crystal; symmetry; theory; remark; ρ_calc [g/cc]
TaVO5; P21/c; DFT-r2SCAN; -; 4.53
Sn4Pt3PdCa2; P-4m2; DFT-r2SCAN; -; 9.27
Ir6Sr5O18; Im-3; DFT-r2SCAN; -; 7.77
PtMnBa2O6; P-3m1; r2SCAN+U; -; 7.12
Al3Rh4Ni; P4/mmm; DFT-r2SCAN; -; 8.78
half-Heusler RhUSb; -; DFT-r2SCAN; -; 10.8
In8Se; I4/mmm; DFT-r2SCAN; elastically unstable; 6.95
C7H6K3N3O4PbS3; P21/m; r2SCAN+rVV10; -; 2.43
Co6La12Ca; Im-3; DFT-r2SCAN; -; 6.17
VLaO3; Imma; r2SCAN+U; -; 6.53
Sn4CuPd3La2; P-4m2; DFT-r2SCAN; -; 8.39
Yb5Pb3; P63/mcm; DFT-r2SCAN; -; 9.89
AlAu2U; Pnma; DFT-r2SCAN; -; 13.2
VCrSrO5; C2/c; r2SCAN+U; elastically unstable; 4.37
Ir2Rh7La3; R-3m; DFT-r2SCAN; -; 11.6
Bi4PdO7; C2/m; DFT-r2SCAN; -; 9.89